Calculated properties

Formula & Symmetry & Method & Remark & Formation energy [eV/atom] \\
\hline
ZrMoN2 & Pnma & vdW-DF3-opt2 & doubtful: it includes the strain energy of another functional's geometry & -1.36 \\